Computed values

We ran r²SCAN on FrRb2PdF5 (P4/mbm) and found that its ⟨V_Bader⟩(Fr) is 38.8 Å³, its ⟨V_Bader⟩(Rb) is 24.3 Å³, its ⟨V_Bader⟩(Pd) is 20.0 Å³ and its ⟨V_Bader⟩(F) is 15.7 Å³.

We ran r²SCAN on Sr3NiC4 (C2/m) and found that its ε1 at 633 nm is 0.73 and its Im(ε) at 633 nm is 6.7.

We ran r²SCAN on Hf3CoN (Cmcm) and found that its log-log slope of magnetic moment versus volume is 2.83 and its bulk modulus of elasticity is 179 GPa.

We ran r²SCAN on MnCu5Au2 (I4/mmm) and found that its density of states at the Fermi energy including spin-orbit interaction is 0.31 per eV per atom.

We ran r²SCAN on NaPbInF6 (P42nm) and found that its electron band mass is 1.50 m0.

We ran r²SCAN on YCoAl3 (Pnma) and found that its bulk elastic modulus is 101 GPa.

We ran r²SCAN on FeCu2Zn (P4mm) and found that its Fe 3d PDOS at EF (states/eV/Fe atom) is 0.63, its Cu 3d PDOS at EF (states/eV/Cu atom) is 0.10 and its Zn 3d PDOS at EF (states/eV/Zn atom) is 0.010.

We ran r²SCAN on SmPt3B (P4mm) and found that its V/N is 16 A^3/atom.

We ran r²SCAN on Zr3CuZn3 (Imm2) and found that its nearest-neighbour bond length d(Cu–Zn) is 2.41 angstrom, its nearest-neighbour Zn–Zn distance is 2.50 angstrom, its nearest-neighbour bond length d(Zr–Cu) is 2.85 angstrom and its nearest-neighbour bond length d(Zr–Zn) is 2.85 angstrom.

When Na3AuS2 (R-3c) is calculated with r²SCAN shifted to the HSE06 gap, the direct absorption onset at α = 1 μm⁻¹ is 3.99 eV, the theoretical optical absorption onset relative to Eg is 0.54 eV, the direct absorption onset at α = 10 μm⁻¹ is 4.31 eV, the linear absorption coefficient (direct transitions, 589 nm) is 0.00 per μm and the photovoltaic efficiency limit of a 0.5 μm film from direct optical transitions is 0.0 %.

We ran r²SCAN+rVV10 on Rb2Ce2S5 (Cmce) and found that its formation energy from the elements is -1.9 eV/atom.

We ran r²SCAN on Cu2AgAu (Cm) and found that its Cu 3d PDOS at EF (states/eV/Cu atom) is 0.089, its Ag 4d PDOS at EF (states/eV/Ag atom) is 0.044 and its Au 5d PDOS at EF (states/eV/Au atom) is 0.10.

When Eu2Zn2As3 (C2/m) is calculated with r²SCAN, the ε2 at 3 eV excluding the intraband (Drude) term is 12 and the ε2 at 5 eV excluding the intraband (Drude) term is 11.

We ran r²SCAN on HfTi2Ni9 (P4/mmm) (remark: metallic, and in good metals electrons carry most of the heat) and found that its B/G ratio is 2.03, its longitudinal speed of sound is 6.05 km/s, its speed of sound (transverse waves) is 3.30 km/s, its Debye sound velocity vD is 3.68 km/s, its Debye characteristic temperature is 481 K and its lower limit of lattice thermal conductivity is 1.4 W/mK.

We ran HSE06 on NaPu2F7 (R-3m) and found that its theoretical direct band gap is 3.83 eV.

We ran r²SCAN on Y2ScPd (P4/mmm) and found that its electric field gradient Vzz at Pd is -2.87 ×10²¹ V/m², its asymmetry parameter of the electric field gradient at Pd is 0.00, its magnitude of the Pd quadrupole coupling constant is 45.8 MHz and its highest-frequency Pd NQR line is 13.7 MHz.

We ran r²SCAN+rVV10 on Dy4Sb3 (I-43d) and found that its number of electrons in occupied 5d states per Dy atom is 2.2, its centroid of the occupied Dy 5d PDOS (EF = 0) is -2.41 eV, its number of electrons in occupied 5s states per Sb atom is 1.5, its centroid of the occupied Sb 5s PDOS (EF = 0) is -9.90 eV, its number of electrons in occupied 5p states per Sb atom is 3.7 and its centroid of the occupied Sb 5p PDOS (EF = 0) is -3.13 eV.

When CrFe4Co (P4/mmm) is calculated with r²SCAN, the log-log slope of magnetic moment versus volume is 0.93 and the bulk modulus of elasticity is 172 GPa.

When Na4NiSeO6 (C2) is calculated with r²SCAN+U shifted to the HSE06 gap, the static index of refraction (electronic only) is 1.80, the clamped-ion dielectric permittivity ε(∞) is 3.24, the RI at 589 nm is 1.83, the optical birefringence (λ → ∞) is 0.053, the birefringence Δn at 589 nm is 0.060 and the Vd is 31.

We ran r²SCAN+rVV10 on K2MgSiTe4 (I-42m) and found that its electric field gradient Vzz at K is 1.88 ×10²¹ V/m², its asymmetry parameter of the electric field gradient at K is 0.53, its magnitude of the K quadrupole coupling constant is 2.75 MHz, its highest-frequency K NQR line is 1.44 MHz, its electric field gradient Vzz at Mg is -0.72 ×10²¹ V/m² and its asymmetry parameter of the electric field gradient at Mg is 0.00.

We ran r²SCAN on ScZn2Ga3 (Cmmm) and found that its ħω_p (intraband, unscreened) is 6.58 eV, its minimum Drude plasma frequency over polarization directions is 6.06 eV, its lowest plasmon energy is 14.16 eV, its Q_LSP (−ε′/ε″) at 633 nm is 0.24, its solar absorptance at zero transmittance is 31 % and its visible light transmittance of a 10 nm film is 10 %.

When C16H24Cl2N2O4 (P-1) is calculated with r²SCAN+rVV10, the electric field gradient Vzz at N is -2.35 ×10²¹ V/m², the asymmetry parameter of the electric field gradient at N is 0.95, the magnitude of the N quadrupole coupling constant is 1.16 MHz, the highest-frequency N NQR line is 1.15 MHz, the electric field gradient Vzz at Cl is 33.9 ×10²¹ V/m² and the asymmetry parameter of the electric field gradient at Cl is 0.10.

We ran r²SCAN on Ba2Au3Ga4Si (P-4m2) and found that its average QTAIM charge of Ba is 1.29 e, its average QTAIM charge of Au is -1.07 e, its average QTAIM charge of Ga is 0.26 e and its average QTAIM charge of Si is -0.43 e.

We ran r²SCAN+U+rVV10 on BaSr2MnBr8 (P2/m) and found that its m*h (8° off [101]) is 1.1 m0, its m*h (6° off [10−1]) is 14 m0 and its hole mass along the b-axis is 19 m0.

We ran r²SCAN on ScInSn2 (P4/mmm) and found that its ⟨V_Bader⟩(Sc) is 13.2 Å³, its ⟨V_Bader⟩(In) is 24.7 Å³ and its ⟨V_Bader⟩(Sn) is 30.1 Å³.

When CaMgAu2Al2 (P-3m1) is calculated with r²SCAN, the λ at the reflectance dip is 490 nm and the reflectivity at the bottom of the spectral dip is 44 %.

When YScGe2 (Pmc21) is calculated with r²SCAN, the V/N is 21 A^3/atom.

When the 155Gd Mössbauer spectrum of Gd4Si2O7Se3 (I41/amd) is calculated with r²SCAN, the average isomer shift relative to the SmPd3 source is 0.60 mm/s.

When Ca2Zn2In (Immm) is calculated with r²SCAN, the hyperbolic bandwidth is 0.00 eV and the average interband dielectric loss factor ε″ over the 800–2500 nm band is 34.

We ran r²SCAN+U on SrCr3Ti4O12 (Im-3) and found that its average QTAIM charge of Sr is 1.59 e, its average QTAIM charge of Cr is 1.49 e, its average QTAIM charge of Ti is 2.39 e and its average QTAIM charge of O is -1.30 e.

When LaRhGa2 (P21/m) is calculated with r²SCAN, the absorption cross section per unit volume of a small sphere in water from 400 to 700 nm is 15 μm²/μm³ and the absorption cross section per unit volume of a small sphere in water from 700 to 1350 nm is 5.8 μm²/μm³.

When BaMg2S3 (Immm) is calculated with r²SCAN, the stiffness coefficient c44 is 40.2 GPa, the stiffness coefficient c55 is 23.0 GPa and the stiffness coefficient c66 is 37.9 GPa.